DFT results

formula & space group & case & functional & remark & result \\
\hline
Ag$_{3}$AsO$_{3}$ & R3c, No. 161 & (0001) in-plane biaxial strain of +1.5%, no out-of-plane cell relaxation & LDA & - & calculated smallest direct gap 2.149 eV \\
SnPb$_{4}$Se$_{3}$Te$_{2}$ & I4mm, No. 107 & under biaxial strain of -1% in the (001) plane & HSE06 & - & calculated smallest direct gap 0.633 eV; ΔE vs. the undeformed cell 1.882 meV per atom; ⟨σ$_{∥}$⟩ (tension positive) -1.341 GPa \\
ordered Sn$_{0.1}$Ge$_{0.3}$Si$_{0.6}$ & R3m, No. 160 & - & r2SCAN & - & calculated smallest direct gap 0.442 eV \\
W$_{3}$TiS$_{4}$Se$_{4}$ & P3m1, No. 156 & - & HISS & doubtful & calculated smallest direct gap 1.705 eV \\
C$_{14}$H$_{10}$In$_{2}$Cl$_{4}$O$_{4}$ & P-1, No. 2 & - & r2SCAN+D4 & - & calculated smallest direct gap 3.536 eV \\
GaSF & P3m1, No. 156 & at 2 GPa & HSE06+D3 & - & calculated smallest direct gap 4.704 eV; directional harmonic mean hole mass ⟨1/m$_{h}$*⟩⁻¹ 0.586 m_0 \\
ZrPtSSe3 & Pm & - & RS-DDH & - & calculated smallest direct gap 0.969 eV \\
GaScO3 & R3m & - & LDA & - & calculated smallest direct gap 1.968 eV \\
CSi$_{5}$ & R32, No. 155 & under biaxial strain of -1% in the (0001) plane & HSE06 & - & calculated smallest direct gap 1.390 eV; ΔE vs. the undeformed cell 3.223 meV per atom; ⟨σ$_{∥}$⟩ (tension positive) -3.232 GPa \\
Ca3YNP2 & Immm & - & HSEsol & - & calculated smallest direct gap 1.586 eV \\
PtRbCsH$_{4}$ & I-4m2, No. 119 & +2% axial strain along [100] at fixed cross-section & rVV10 & - & calculated smallest direct gap 2.354 eV \\
CuBaSbTe$_{3}$ & P2$_{1}$/m, No. 11 & - & r2SCAN0 & - & calculated smallest direct gap 1.920 eV \\
tetragonal WCaO$_{4}$ & - & under biaxial strain of +3% in the (100) plane & HSE06 & - & calculated smallest direct gap 5.511 eV \\
C$_{4}$H$_{10}$N$_{4}$O$_{2}$ & P-1, No. 2 & at 4 GPa & TASK & - & calculated smallest direct gap 6.208 eV \\
cubic double perovskite ZnUBa$_{2}$O$_{6}$ & - & under biaxial strain of +1.5% in the (001) plane & PBEsol+SOC & - & calculated smallest direct gap 1.440 eV \\
AuMgRbTe$_{2}$ & I-4m2, No. 119 & in the RbMgAgTe$_{2}$ lattice & DD-RSH-CAM & - & calculated smallest direct gap 2.005 eV \\